r2SCAN+rVV10 run on α-cristobalite SiO2(101) with 4.9 single silanols per nm², band of the bend of OH bonded to Hf and Si (one mode per cell) at the reacting site after the step O-H* + HfCl4 → O-HfCl3* + HCl, 1.6 nm² cell (remark: not checked against measurements; the product may have lower forms) finished: per-cell infrared absorption intensity for light polarized normal to the surface = 130 km/mol
r2SCAN+rVV10 run on (110)-oriented silicon with hydrogen surface termination outside the reaction site, band of the Si-H stretch of SiH bonded to three Si (one mode per cell) at the reacting site before the step SiH3CH3(g) → SiH2CH3* + H* (at two bonded surface atoms (bare Si and bare Si)), cell covering 1.3 square nanometres (remark: not checked against measurements; this method's intensities are noisy on Si and Ge, and weak ones by twofold or more) finished: per-cell infrared absorption intensity for light polarized normal to the surface = 7.1 km/mol